DFT results

formula; space group; method; remark; net magnetization [μB/atom]
tetragonal KCu₂Se₂; I4/mmm, No. 139; r2SCAN+rVV10; -; 0.0
rhombohedral silver vanadium trioxide (AgVO₃); R3c, No. 161; r2SCAN; -; 0.0
Hg3Ta4O12; R3; r2SCAN; -; 0.0
orthorhombic KCuS; Cmcm, No. 63; r2SCAN+rVV10; -; 0.0
monoclinic Hf₂Te; C2/m, No. 12; r2SCAN; -; 0.0
monoclinic YGaAlN₃; Cc, No. 9; r2SCAN; -; 0.0
monoclinic La₄IrO₇; C2/m, No. 12; r2SCAN; the magnetic order is undecided; 0.0
tetragonal LaZnPO; P4/nmm, No. 129; HSE06; -; 0.0
monoclinic Sc₄Co₂Cd₂In₃; P2/m, No. 10; r2SCAN; the magnetic order is undecided; 0.1
NiPdP4; P2/m; PBEsol; -; 0.0
monoclinic W₃TeSe₄S; Cm, No. 8; r2SCAN+rVV10; -; 0.0
cubic MnRuAl₂; Fm3̄m, No. 225; r2SCAN; the magnetic order is undecided; 0.8